Computed values

Within AM05, Cu2NbTi2W (No. 99) is found to have an atomic volume of 15 Å³ per atom. Within PBEsol, Co$_8$Fe (I4/mmm, #139) is found to have an atomic volume of 11 Å³ per atom.